First-principles data

LiY2CuTe4 (Pmc21); r2SCAN; crystal density: 5.31 g/cc; formation energy with respect to competing phases: 47 meV per atom; cohesive energy: 4.11 eV per atom
spinel CuCr2Se4; r2SCAN; crystal density: 5.75 g/cc; formation energy with respect to competing phases: -40 meV per atom; cohesive energy: 3.71 eV per atom; total density of states (TDOS) at EF: 0.34 per eV per atom; vs experiment: density = 5.818 g/cm³ (spinel, ceramic, X-ray density)
zirconium triiodide (ZrI3) (Pnnm); r2SCAN+D4; crystal density: 5.44 g/cc; formation energy with respect to competing phases: 108 meV per atom; vs experiment: ZrI3 (phase not stated): density = 5.18 g/cm³
YMgGaSi2 (P3m1); r2SCAN; crystal density: 3.76 g/cc; formation energy with respect to competing phases: 98 meV per atom; cohesive energy: 4.00 eV per atom; total density of states (TDOS) at EF: 0.15 per eV per atom
Rb2HfO3 (P63/mcm); PBE; crystal density: 5.98 g/cc; formation energy with respect to competing phases: 177 meV per atom; cohesive energy: 5.17 eV per atom
Rb2BaCrI6 (P21/c); r2SCAN+rVV10; crystal density: 4.33 g/cc; formation energy with respect to competing phases: 61 meV per atom; cohesive energy: 3.07 eV per atom
tin hypothiodiphosphate (Sn2P2S6) (Cc); r2SCAN+rVV10; crystal density: 3.28 g/cc; formation energy with respect to competing phases: 18 meV per atom; cohesive energy: 3.66 eV per atom; vs experiment: Sn2P2S6 (monoclinic, second modification): density = 3.56 g/cm³
KBiFe2O5 (Pbcn); r2SCAN+rVV10; crystal density: 5.50 g/cc; formation energy with respect to competing phases: -10 meV per atom; cohesive energy: 4.75 eV per atom
elpasolite Cs2NaCeBr6; r2SCAN; crystal density: 3.92 g/cc; formation energy with respect to competing phases: 0 meV per atom; cohesive energy: 3.54 eV per atom
Fe3O5 (Cmcm); r2SCAN+U; crystal density: 4.54 g/cc; formation energy with respect to competing phases: 88 meV per atom; total density of states (TDOS) at EF: 0.07 per eV per atom
RbZnAl2P3 (P42/mmc); r2SCAN; crystal density: 3.16 g/cc; formation energy with respect to competing phases: 39 meV per atom; cohesive energy: 3.42 eV per atom
VTcI6 (P31m); r2SCAN+rVV10; crystal density: 5.39 g/cc; formation energy with respect to competing phases: -34 meV per atom; cohesive energy: 3.03 eV per atom
IrSn2 (Fm-3m); PBE; crystal density: 10.71 g/cc; formation energy with respect to competing phases: -29 meV per atom; cohesive energy: 4.83 eV per atom; total density of states (TDOS) at EF: 0.48 per eV per atom
vanadium ferrite (Fe2VO4) (Imm2); r2SCAN; crystal density: 5.13 g/cc; formation energy with respect to competing phases: -3 meV per atom; cohesive energy: 5.60 eV per atom
CrHfTaO6 (Fdd2); PBE; crystal density: 7.23 g/cc; formation energy with respect to competing phases: 34 meV per atom; cohesive energy: 6.93 eV per atom
Dy5Ir6Sb6 (Im-3m); PBE; crystal density: 12.48 g/cc; formation energy with respect to competing phases: 132 meV per atom; total density of states (TDOS) at EF: 0.46 per eV per atom